DFT results

ωB97X-D3(BJ) predicts that gaseous SnCl2I2⁺ (doublet, cation of: dichlorodiiodotin) has a Hirshfeld charge on the Sn atom of 0.54 e, a Hirshfeld charge on each Cl atom of -0.04 e, a Hirshfeld charge on each I atom of 0.27 e, a Hirshfeld spin population on the Sn atom of 0.01, a Hirshfeld spin population on each Cl atom of 0.00 and a Hirshfeld spin population on each I atom of 0.50. ωB97X-D3(BJ) gives gaseous SnHF2⁺ (singlet, cation of: difluorohydridotin) a Hirshfeld charge on the Sn atom of 1.25 e, a Hirshfeld charge on the H atom of 0.10 e and a Hirshfeld charge on each F atom of -0.17 e. ωB97X-D3(BJ) gives gaseous SnCl4(PMe3)⁺ (doublet, in loosely held pieces, cation of: tetrachloro(trimethylphosphine)tin) a Hirshfeld charge on the Sn atom of 0.57 e, a least positive Hirshfeld charge on one Cl atom of -0.11 e, a most positive Hirshfeld charge on one Cl atom of -0.07 e, a Hirshfeld spin population on the Sn atom of 0.02, a lowest Hirshfeld spin population on one Cl atom of 0.00 and a highest Hirshfeld spin population on one Cl atom of 0.03. ωB97X-D3(BJ) gives gaseous SnMe3(Me-amd) (name: (N,N'-dimethylacetamidinato)trimethyltin) a Hirshfeld charge on the Sn atom of 0.56 e, a least positive Hirshfeld charge on one methyl ligand of -0.15 e, a most positive Hirshfeld charge on one methyl ligand of -0.12 e and a Hirshfeld charge on the N,N'-dimethylacetamidinato ligand of -0.17 e. ωB97X-D3(BJ) gives gaseous SnMe2Br2⁺ (doublet, cation of: dibromodimethyltin) a Hirshfeld charge on the Sn atom of 0.65 e, a Hirshfeld charge on each methyl ligand of 0.07 e, a Hirshfeld charge on each Br atom of 0.11 e, a Hirshfeld spin population on the Sn atom of 0.01, a Hirshfeld spin population on each methyl ligand of 0 and a Hirshfeld spin population on each Br atom of 0.50. ωB97X-D3(BJ) gives gaseous SnMeF3⁻ (doublet, anion of: trifluoro(methyl)tin) a Hirshfeld charge on the Sn atom of 0.39 e, a Hirshfeld charge on the methyl ligand of -0.19 e, a least positive Hirshfeld charge on one F atom of -0.41 e, a most positive Hirshfeld charge on one F atom of -0.37 e, a Hirshfeld spin population on the Sn atom of 0.63 and a Hirshfeld spin population on the methyl ligand of 0.11. ωB97X-D3(BJ) predicts that gaseous Sn(O2CH) (name: (formato)tin) has a Hirshfeld charge on the Sn atom of 0.29 e, a Hirshfeld charge on the formato ligand of -0.29 e, a Hirshfeld spin population on the Sn atom of 0.93 and a Hirshfeld spin population on the formato ligand of 0.07. ωB97X-D3(BJ) predicts that gaseous Sn(NH2)2⁺ (doublet, cation of: diamidotin) has a Hirshfeld charge on the Sn atom of 0.72 e, a least positive Hirshfeld charge on one amido ligand of -0.04 e, a most positive Hirshfeld charge on one amido ligand of 0.32 e, a Hirshfeld spin population on the Sn atom of 0.05, a lowest Hirshfeld spin population on one amido ligand of 0.03 and a highest Hirshfeld spin population on one amido ligand of 0.91. ωB97X-D3(BJ) gives gaseous SnHCl3⁺ (doublet, cation of: trichlorohydridotin) a Hirshfeld charge on the Sn atom of 0.73 e, a Hirshfeld charge on the H atom of 0.04 e, a least positive Hirshfeld charge on one Cl atom of -0.01 e, a most positive Hirshfeld charge on one Cl atom of 0.12 e, a Hirshfeld spin population on the Sn atom of 0.01 and a Hirshfeld spin population on the H atom of 0.00. ωB97X-D3(BJ) gives gaseous SnHCl2 (name: dichlorohydridotin) a Hirshfeld charge on the Sn atom of 0.45 e, a Hirshfeld charge on the H atom of -0.05 e, a Hirshfeld charge on each Cl atom of -0.20 e, a Hirshfeld spin population on the Sn atom of 0.65, a Hirshfeld spin population on the H atom of 0.14 and a Hirshfeld spin population on each Cl atom of 0.10. ωB97X-D3(BJ) gives gaseous SnH(OMe)⁻ (doublet, anion of: hydrido(methoxo)tin) a Hirshfeld charge on the Sn atom of -0.33 e, a Hirshfeld charge on the lone H on the central Sn of -0.20 e, a Hirshfeld charge on the methoxo ligand of -0.47 e, a Hirshfeld spin population on the Sn atom of 0.90, a Hirshfeld spin population on the lone H on the central Sn of 0.03 and a Hirshfeld spin population on the methoxo ligand of 0.08. ωB97X-D3(BJ) predicts that gaseous SnH3(vinyl) (name: trihydrido(vinyl)tin) has a Hirshfeld charge on the Sn atom of 0.40 e, a Hirshfeld charge on each lone H on the central Sn of -0.09 e and a Hirshfeld charge on the vinyl ligand of -0.13 e. ωB97X-D3(BJ) gives gaseous SnCl(OH)2 (name: chlorodihydroxotin) a Hirshfeld charge on the Sn atom of 0.60 e, a Hirshfeld charge on the Cl atom of -0.22 e, a Hirshfeld charge on each hydroxo ligand of -0.19 e, a Hirshfeld spin population on the Sn atom of 0.58, a Hirshfeld spin population on the Cl atom of 0.14 and a Hirshfeld spin population on each hydroxo ligand of 0.14. ωB97X-D3(BJ) predicts that gaseous Sn(SH)4⁻ (doublet, anion of: tetrakis(sulfanyl)tin) has a Hirshfeld charge on the Sn atom of 0.20 e, a least positive Hirshfeld charge on one sulfanyl ligand of -0.32 e, a most positive Hirshfeld charge on one sulfanyl ligand of -0.28 e, a Hirshfeld spin population on the Sn atom of 0.40, a lowest Hirshfeld spin population on one sulfanyl ligand of 0.05 and a highest Hirshfeld spin population on one sulfanyl ligand of 0.25. ωB97X-D3(BJ) predicts that gaseous SnMe2(OMe)⁺ (singlet, cation of: methoxodimethyltin) has a Hirshfeld charge on the Sn atom of 0.90 e, a Hirshfeld charge on each methyl ligand of 0.10 e and a Hirshfeld charge on the methoxo ligand of -0.09 e. ωB97X-D3(BJ) predicts that gaseous SnCl3(OMe) (name: trichloro(methoxo)tin) has a Hirshfeld charge on the Sn atom of 0.63 e, a least positive Hirshfeld charge on one Cl atom of -0.15 e, a most positive Hirshfeld charge on one Cl atom of -0.14 e and a Hirshfeld charge on the methoxo ligand of -0.18 e. ωB97X-D3(BJ) predicts that gaseous SnMe3Ph⁻ (doublet, anion of: trimethyl(phenyl)tin) (remark: the ion is at best metastable) has a Hirshfeld charge on the Sn atom of 0.22 e, a least positive Hirshfeld charge on one methyl ligand of -0.30 e, a most positive Hirshfeld charge on one methyl ligand of -0.25 e, a Hirshfeld charge on the phenyl ligand of -0.37 e, a Hirshfeld spin population on the Sn atom of 0.49 and a lowest Hirshfeld spin population on one methyl ligand of 0.00. ωB97X-D3(BJ) predicts that gaseous SnCl3(NEt2)⁻ (doublet, anion of: trichloro(diethylamido)tin) has a Hirshfeld charge on the Sn atom of 0.39 e, a least positive Hirshfeld charge on one Cl atom of -0.37 e, a most positive Hirshfeld charge on one Cl atom of -0.30 e, a Hirshfeld charge on the diethylamido ligand of -0.35 e, a Hirshfeld spin population on the Sn atom of 0.45 and a lowest Hirshfeld spin population on one Cl atom of 0.07. ωB97X-D3(BJ) predicts that gaseous SnCl3(NEt2) (name: trichloro(diethylamido)tin) has a Hirshfeld charge on the Sn atom of 0.57 e, a least positive Hirshfeld charge on one Cl atom of -0.18 e, a most positive Hirshfeld charge on one Cl atom of -0.17 e and a Hirshfeld charge on the diethylamido ligand of -0.05 e.